First-principles data

sinoite (disilicon dinitride oxide), N monovacancy neighboring an Al substitutional on Si (VN–AlSi), ground-state structure at each charge state q by r²SCAN (remark: the pair may not be bound; not checked against measurements) => V_rel (q = -2, E_F = VBM) 11.8 Å³, relaxation volume (charge state -2, electron reservoir at the CBM) -9.5 Å³, linear strain dependence of the formation energy under in-plane biaxial tension on (001), defect charge -2, Fermi level pinned at the valence band edge -301 meV/%, formation energy change per unit tensile strain under [100] uniaxial stress, q = -2, E_F at the valence band maximum -121 meV/%
the product complex of the gas-phase silylation RuF5 + Si2Cl6 → Ru(SiCl3)F4 + SiCl3F, quartet by ωB97M-V//ωB97X-D3(BJ) (remark: not checked against measurements) => H − H(separated reactants) at 298 K -325.4 kJ/mol